Simulation summary

the aqueous conversion of [MoO(H3SiO4)(OH)2(H2O)2] (distorted octahedral, doublet, ligand bound by 1 O, protonated at O ×3) to [MoO(H3SiO4)(OH)2(H2O)] (trigonal bipyramidal, doublet, ligand bound by 1 O, protonated at O ×3), balanced by liquid water; ligand, in any protonation state: silicate by r2SCAN-D4/SMD//B3LYP-D4 with no outer waters (remark: not checked against measurements) -> standard Gibbs energy change at 25 °C -4.6 kJ/mol